Computed values

We ran DFT (r2SCAN) on the (001) face of orthorhombic nickel germanide (no spin) and found that its surface energy is 1.46 J/m2.

When the (010) face of potassium niobate (No. 38) is calculated with r2SCAN+rVV10, the surface energy is 1.20 J/m2.

We ran r2SCAN+rVV10 on the (101) surface of AgCu2SbS4 (I-42m) and found that its surface energy is 0.51 J/m2.

When the (01-12) face of CaGa2Sb2O7 (No. 155) is calculated with DFT (r2SCAN) (remark: perhaps lowered by a distortion), the surface energy is 0.72 J/m2.